Computed values

Task: estimate the MACE-MPA-0 (machine-learned potential) result for Ba₄MgAgSn₄ (Cm).
Answer: atomic volume 35.0 Å^3/atom

Task: estimate the HISS result for Mn₂Li₃Au₃ (Pmmm) (remark: not the ground state).
Answer: density of states within about 0.2 eV of the Fermi energy 0.277 states/eV per atom, DOS spin polarization near EF -11.24 % and maximum atom-resolved spin moment 4.662 μB

Q: What does HSE06 give for ZnPbO₃ (R-3)?
A: The calculated electronic band gap is 1.56 eV.

Q: What does SevenNet-l3i5 (machine-learned potential) give for PtPd₂Zn₆ (C2/m)?
A: The atomic volume is 14.6 Å^3/atom.

Q: What does r²SCAN+SOC give for PdO2F (C2221)?
A: The atomic volume is 11.5 Å^3/atom.

Q: What does r2SCAN give for K2CeAg2S4 (C2/m) (-3% uniaxial strain along [001])?
A: The strain-induced change in total energy is 3.659 meV atom⁻¹ and the applied uniaxial stress (σ > 0 for tension) is -1.506 GPa.

Task: estimate the HSE06 result for MgZnNa₄Si₂Se₈ (Amm2) (at 1 GPa).
Answer: calculated electronic band gap 2.26 eV

Task: estimate the MACE-MPA-0 (machine-learned potential) result for YSc₄Ru₅ (P4/mmm).
Answer: atomic volume 17.3 Å^3/atom

Task: estimate the HSE06 result for AgCuBi (I4/mmm).
Answer: density of states within about 0.2 eV of the Fermi energy 0.360 states/eV per atom

Task: estimate the rVV10 result for Pb₄H₈N₂S₂ (C2/c) (remark: doubtful).
Answer: directionally averaged hole effective mass (harmonic mean) 0.663 m0

Task: estimate the r2SCAN result for L12 UIn₃.
Answer: net magnetic moment μ 0.00 μ_B/atom

Q: What does r2SCAN give for BaSrLa₂N₂O₂ (R3m) (R3m order with 20% unlike pairs)?
A: The energy per atom referenced to the R3m-ordered phase with 40% unlike pairs is 0.977 meV atom⁻¹.